[r2SCAN+rVV10 on r2SCAN geometries] initially clean Si(100)-p(2×2) (asymmetric dimers) with 10.2 F/nm² added, recoil ejection of SiF2 from the surface, SiF₂ with 2 Si-Si bonds to the surface given a translational kick straight out along the normal, its Si starting 1.49 Å under the highest atom, in a 1.18 nm² cell at 0 K (remark: the same calculation in r2SCAN missed its lab check on differences between elements' cohesive energies): frozen-atom removal energy (to take neutral SiF2 far away with every atom frozen) = 3.70 eV
[r2SCAN+rVV10//rev-vdW-DF2] surface decomposition of CH₃N(CH₂)CH₃* to CH₃N(CH₂)CH₂* + H* on the Al termination of RuAl(100) (remark: the same calculation in rev-vdW-DF2 missed its lab check): activation barrier from the adsorbed reactant = 1.40 eV